compound  space group  theory  energy of formation [eV per atom]  measured
NbN  P63mc  GGA-PBEsol  -0.88  NbN (phase not stated): formation enthalpy = -237.7 kJ/mol (298 K)